DFT results

Ba₂HFI₂ [P4̄m2] was studied in optB88-vdW, where its lowest zone-centre optic mode frequency (negative when imaginary) equals 67.29 cm-1.

Zn₃Hg₂CdS₆ [Pmm2] (using the CdHg₂Zn₃Se₆ cell parameters) was studied in r²SCAN, where its calculated min. direct gap equals 0.824 eV.

SrSiF [R3̄m] was studied in RPA@r2SCAN, where its formation energy from the elements equals -2.24 eV atom⁻¹.

NiPt₂Sc [Cmmm] was studied in GGA-PBEsol, where its mean density of states in a window of roughly ±0.4 eV centred on EF equals 0.729 states/eV per atom, its spin polarization near the Fermi level equals -21.00 % and its largest local magnetic moment (spin contribution) equals 0.382 Bohr magnetons.

IrPt₂Ge [Fmmm] was studied in HSE, where its calculated bandgap equals 0.00 eV.

Within r²SCAN, ordered In₀.₅Al₀.₅GaS₃ [Cm] (remark: without LO-TO splitting) is found to have a top zone-centre optical mode of 398 cm-1.

ordered Y₃Al₀.₅Ga₀.₅Se₂ [C2/m] was studied in GGA-PBEsol, where its mean density of states in a window of roughly ±0.4 eV centred on EF equals 0.281 states/eV per atom, its arithmetic mean of the Voigt and Reuss shear moduli equals 43.97 GPa, its VRH-averaged elastic modulus E equals 110.2 GPa, its ω_max(Γ) of the simulation cell equals 297.0 cm-1, its excess enthalpy over a mechanical mixture of Immm Y₃GaSe₂ and Immm Y₃AlSe₂ equals 1.144 meV/atom and its νH equals 0.252.

Within LDA (VWN), FeGaLa₂O₆ [R3̄] (remark: not the ground state) is found to have a total magnetic moment per atom of 0.50 Bohr magnetons per atom.